Simulation summary

formula	method	interfacial work of separation [J/m^2]	smallest cross-interface atomic separation [Å]	interface dipole barrier [eV]
C2/c LuNbO4(010) on Pnma LaBO3(101)	r2SCAN+rVV10	1.19	2.23	2.10